Computed values

crystal, functional, remark, bond-breaking enthalpy at 298 K [kJ/mol], reaction free energy at 298 K and 1 bar [kJ/mol], reaction free energy at 500 K and 1 bar [kJ/mol], reaction free energy at 700 K and 1 bar [kJ/mol]
gas-phase reaction TiBr4 → TiBr3 + Br, ωB97M-V//PBE0-D3(BJ), "unsure, as CCSD(T) disagrees", 271.9, 227, 196, 165